Computed values

zinc-blende SiC, substitutional N impurity at the C site (N$_\text{C}$), defect charge +1, carrier-phonon scattering not included | PBEsol (partly with r²SCAN force constants) + T-matrix and Boltzmann transport (remark: the same calculation in r2SCAN missed its lab check on dopants that give free carriers; the defect's scattering is probably a little low; the change in the bonds probably reaches beyond the atoms calculated) | lattice thermal conductivity at 300 K (1e17 defects/cm³) 483 W/(m K) | lattice thermal conductivity at 300 K (1e18 defects/cm³) 483 W/(m K) | lattice thermal conductivity at 300 K (1e19 defects/cm³) 481 W/(m K) | lattice thermal conductivity at 300 K (1e20 defects/cm³) 465 W/(m K) | lattice thermal conductivity at 300 K (1e21 defects/cm³) 377 W/(m K)